Computed values

Crystal	System	Functional	⁶⁹Ga nuclear quadrupole coupling eQV_zz/h [MHz]	EFG asymmetry parameter η	Local spin population from Voronoi analysis [electrons]	Ns↑ − Ns↓ in the atom's PAW sphere [electrons]	Local p-channel spin population (PAW-sphere projection) [electrons]	Integrated d spin density inside the atomic PAW sphere [electrons]
GaN	Mn(Ga)–S(N) center, charge 0, spin 5/2, about Cs symmetry, nucleus: Ga with 3 N at 1.91 to 1.92 Å and 1 S at 2.23 Å, 3.72 Å from the atom with the most spin, mean of 2 alike	hybrid DFT (HSE06)	34.4	0.05	0.007	0.001	0.002	0.002